Calculated properties

| Compound | Symmetry | Method | Lowest optical phonon at the zone centre (negative if imaginary) [cm⁻¹] |
|---|---|---|---|
| FeMn3Ni3 | R3m | PET-OMat-S (machine-learned potential) | 67.61 |
| FeCo3 | P6_3/mmc | PET-OMat-S (machine-learned potential) | 115.1 |
| HgZn4SSe4 | I-4m2 | DFT-PBEsol | 22.69 |
| CaInF6 | Fm-3m | DFT-PBEsol | 32.11 |
| La2Au3Sn6 | I4mm | PET-OMat-S (machine-learned potential) | -28.11 |
| Hf2V6SiGe3 | C2 | PET-OMat-S (machine-learned potential) | 91.55 |
| Ni4Ag3 | I4/mmm | PET-OMat-S (machine-learned potential) | 62.78 |
| Mo3GaC2 | P6_3/mmc | DFT-PBEsol | 54.18 |
| NbTiMoCo | P4mm | PET-OMat-S (machine-learned potential) | 99.45 |
| NbPd5Si | P4/mmm | PET-OMat-S (machine-learned potential) | 100.7 |
| CoTiO3 | Pnma | PET-OMat-S (machine-learned potential) | -141.7 |
| LiBa2AuAs2 | P-6m2 | DFT-r2SCAN | 63.93 |